[DFT (r2SCAN)] SrHfGe2O7 (space group C2): 1D u_rms(Sr) at 298 K = 0.099 Å, 1D u_rms(Hf) at 298 K = 0.063 Å, 1D u_rms(Ge) at 298 K = 0.066 Å, 1D u_rms(O) at 298 K = 0.093 Å
[r²SCAN with HSE06 band edges] In2AlN3 (space group Cmc21), O on N's site, site 8b at 0.15 0.18 0.6, in equilibrium with the phases into which the crystal would decompose (remark: further charges may be stable): defect formation energy at mid-gap = -0.37 eV
[r²SCAN+U] TiCu3O4 (space group C2/m): electron DOS effective mass = 10 m_e, conduction band effective density of states N_c at room temperature = 7.9e+20 cm⁻³, spacing of the two lowest conduction bands in the spin channel of the CBM = 0.80 eV, valence-band hole effective mass = 4.8 m_e, m_dh* = 12 m_e, effective density of states at the valence band edge at room temperature = 1e+21 cm⁻³
[DFT (r2SCAN)] Pt2Pd5Fe4 (space group C2/m): V_zz(Pt) = -4.51 ×10²¹ V/m², EFG asymmetry parameter η at the Pt site = 0.19
[DFT (r2SCAN)] AuPtF6 (space group C2/c): V_zz(Au) = 31.9 ×10²¹ V/m², EFG asymmetry parameter η at the Au site = 0.57, Au quadrupolar coupling magnitude = 421 MHz, Au NQR frequency ν_NQR (highest line) = 222 MHz
[DFT (r2SCAN)] Zn4AuPt (space group C2/m), Mössbauer signal from 197Au nuclei: ΔE_Q(Au) = 1.24 mm/s, V_zz(Au) = 11.0 ×10²¹ V/m², EFG asymmetry parameter η at the Au site = 0.64
[r²SCAN+rVV10] Y2OCl2 (space group C2/m): magnetic moment = 0.0 μB per atom
[DFT (r2SCAN)] ZnPtIr2Mg2Y3 (space group Amm2): lowest plasmon energy = 12.80 eV
[r²SCAN+rVV10] HgCsN (space group C2/m): ρλ figure of merit along the worst transport axis = 395 ×10⁻¹⁶ Ω m²
[DFT (r2SCAN)] PtIrNbTi (space group Pmmm): V_zz(Pt) = -4.35 ×10²¹ V/m², EFG asymmetry parameter η at the Pt site = 0.08
[DFT (r2SCAN)] AlMn6Ge (space group P4/mmm): Ge quadrupolar coupling magnitude = 9.34 MHz, Ge NQR frequency ν_NQR (highest line) = 1.56 MHz
[r²SCAN with spin–orbit coupling] Al2Fe8Si (space group C2/m): magnetocrystalline anisotropy energy per unit volume = 0.26 MJ/m³, magneto-crystalline anisotropy energy E_MCA = 0.026 meV per magnetic atom, magnetocrystalline anisotropy field μ₀H_A = 0.37 T, κ (magnetic hardness) = 0.33, theoretical maximum energy product = 402 kJ/m³
[DFT (r2SCAN)] Sr2AgF6 (space group P-1): magnetic moment = 0.0 μB per atom
[HSE06 with spin–orbit coupling] ZrP2 (space group Pnma), electron transport: Seebeck coefficient at 600 K and a carrier concentration of 1e+20 cm⁻³ = -3 μV K⁻¹
[r²SCAN with spin–orbit coupling] Sc3MnNi8 (space group R3m): orbital moment μ_L of Mn for spins parallel to the c axis = 0.012 μB, orbital magnetic moment of manganese with spins along the a axis = 0.012 μB
[r²SCAN+rVV10] AuAg3Ba2Sb4 (space group P-4m2): V_zz(Au) = -2.58 ×10²¹ V/m², EFG asymmetry parameter η at the Au site = 0.00
[r²SCAN with spin–orbit coupling] CuMn3Hf4 (space group Pmmm): magnetocrystalline anisotropy energy per unit volume = 5.18 MJ/m³, magneto-crystalline anisotropy energy E_MCA = 1.5 meV per magnetic atom, magnetocrystalline anisotropy field μ₀H_A = 26 T, κ (magnetic hardness) = 5.08, theoretical maximum energy product = 50 kJ/m³
[DFT (r2SCAN)] AlZnAu2Ba (space group I-4m2), Mössbauer signal from 197Au nuclei: ΔE_Q(Au) = 1.10 mm/s, V_zz(Au) = 9.76 ×10²¹ V/m², EFG asymmetry parameter η at the Au site = 0.63
[DFT (r2SCAN)] OsCeSr2O6 (space group P21/c): V_zz(Os) = 22.7 ×10²¹ V/m², EFG asymmetry parameter η at the Os site = 0.58
[DFT (r2SCAN)] Ga4Mg2Ba3 (space group C2/m): volume = 30 A^3/atom
[r²SCAN with spin–orbit coupling] Mg3BN3 (space group P63/mmc), electron transport: maximum power factor divided by relaxation time at room temperature = 2.5 ×10¹⁰ W/(m K² s)
[r²SCAN with spin–orbit coupling] InMn4Ti5 (space group P4/mmm): magnetocrystalline anisotropy energy per unit volume = -0.0018 MJ/m³, magneto-crystalline anisotropy energy E_MCA = -0.0004 meV per magnetic atom
[r²SCAN with spin–orbit coupling] Nb2Ni3Si (space group P63/mmc): magnetocrystalline anisotropy energy per unit volume = -0.15 MJ/m³, magneto-crystalline anisotropy energy E_MCA = -0.014 meV per magnetic atom
[r²SCAN+rVV10] R-3m RbDyO2(10-14) on I-42d SiO2(110): ideal work of separation = 1.22 J m-2, interface dipole barrier = -1.74 eV